First-principles data

## UOs2Si2 (space group I4/mmm), no spin
r²SCAN results
incompressibility: 218 GPa

## MnCaN2 (space group R-3m)
PBE results
crystallographic density D_x: 4.70 g/cc
energy above the convex hull of competing phases: 102 meV per atom
atomisation energy per atom: 4.69 eV per atom

## brownmillerite-type GaCoSr2O5
r²SCAN results
ΔH_f: -2.34 eV per atom

## AlCuF5 (space group Pmma)
r²SCAN results
V/N: 11.1 A^3/atom

## CaAl2O4 (space group P2/c)
r²SCAN results
incompressibility: 151 GPa

## Ni5SrSb3 (space group Cmcm)
r²SCAN results
magnetic moment per atom: 0.00 μB/atom

## PH3S (space group P-1)
r2SCAN+D4 results
computed E_g: 3.17 eV

## NbAuNa2O2 (space group P-6m2)
r²SCAN results
crystallographic density D_x: 7.45 g/cc
energy above the convex hull of competing phases: 88 meV per atom
atomisation energy per atom: 4.62 eV per atom
electronic DOS g(E_F): 0.11 per eV per atom

## PtRbAs (space group P21/c), no spin
r²SCAN results
ΔH_f: -0.63 eV per atom

## Al2Mg3P4 (space group I222)
HSE06 results
magnetic moment per atom: 0.00 μB/atom

## Co3O4 (space group Fd-3m), temperature: 1200
PET-OMat results
mean CLTE, 300 K to 1200 K (MD, universal potential): 13.8 ppm/°C
axial CTE anisotropy α_max − α_min (300–1200 K, universal MLIP MD): 0.0 ppm/°C

## NbMgNa3O5 (space group C2/c)
r²SCAN results
crystallographic density D_x: 3.92 g/cc
energy above the convex hull of competing phases: 27 meV per atom
atomisation energy per atom: 5.08 eV per atom